Calculated properties

| compound | space group | case | theory | remark | result |
|---|---|---|---|---|---|
| Ni2Ti6N | C2/m | (100) slab, 5.0 Å thin film | LDA | - | work function 4.5 eV |
| Sn4AgAuCo2 | P2/m | neutral Ag vacancy, 32-site supercell | r2SCAN+rVV10 | - | density of states within about 0.4 eV of the Fermi level 0.627 states/eV per atom |
| ScGe2 | C2/c | Hf at the Sc position, sublattice concentration 1/10 | optB88-vdW | doubtful: it includes the strain energy of another functional's geometry | substitution energy 0.3 eV |
| HfAuAl | P31m | - | vdW-DF-cx | - | density of states within about 0.4 eV of the Fermi level 0.491 states/eV per atom |
| VMo3SeTe7 | P3m1 | As at the Te position (site 6 of 7), sublattice concentration 1/21 | TM | doubtful: it includes the strain energy of another functional's geometry | substitution energy 0.8 eV |
| Ti5IrGa2 | I4/mmm | (100) surface, 9.0 Å film | PBEsol | - | density of states within about 0.2 eV of the Fermi level 1.159 states/eV per atom |
| Ni4AuGa3 | P4/mmm | - | HSE06 | - | density of states within about 0.4 eV of the Fermi level 0.358 states/eV per atom |
| Pd4NiAl5 | P4/mmm | Ge substituting for Al (site 1 of 3), 1 in 20 | PET-OMat-S (machine-learned potential) | - | substitution energy 1.3 eV |
| In2RuHf6 | P-62m | Zn at the In position, sublattice concentration 1/6 | PBEsol | - | substitution energy 0.4 eV |
| Ga2MnMo3C2 | P3m1 | (11-20) slab, 6.0 Å thin film | PET-OMat-S (machine-learned potential) | - | surface energy 2.1 J/m2 |
| Sn2Pd4YMg | R-3m | (10-10) slab, 6.7 Å thin film | HISS | - | theoretical band gap 0.0 eV |
| GeSb2Te4 | R3m | Fe substituting for Sb (site 2 of 2), 1 in 8 | PBEsol+SOC | doubtful: the moment doesn't fit the electron count, so bands are partly filled on this k-mesh | net spin moment of the cell 4.255 μB; largest spin moment on one atom 3.182 μB; largest orbital moment on one atom, in size 0.210 μB |